formula  case  theory  remark  lower bound on the orders of magnitude by which uptake is faster on W(110) than on Si3N4 at 150 °C  lower bound on the orders of magnitude by which uptake is faster on W(110) than on Si3N4 at 250 °C  lower bound on the orders of magnitude by which uptake is faster on W(110) than on Si3N4 at 350 °C  upper bound for the uptake rate on W(110) relative to that on Si3N4, as log10, at 150 °C  upper bound for the uptake rate on W(110) relative to that on Si3N4, as log10, at 250 °C  upper bound for the uptake rate on W(110) relative to that on Si3N4, as log10, at 350 °C
bare W(110) versus amorphous Si3N4 with 4.3 NH2 and 4.3 NH per nm²  initial uptake of Mo(C6H6)2 after the inhibitor (dimethylamino)trimethylsilane (100 Pa; a full layer wherever it stays), precursor at 10 Pa  transition-state theory on r2SCAN+rVV10 (no better than guessing on published processes)  this method missed its lab check on sticking probabilities; first steps on ideal surfaces, not a film's selectivity; one patch of a glass that a learned potential made; the limits are for a further step that takes 1 s or no time; the slab has a lower form; this approach missed its lab check on selectivity; uptake on Si3N4 may be too low; uptake on W(110) is rough  2.5  2.1  1.9  6.2  5.0  4.1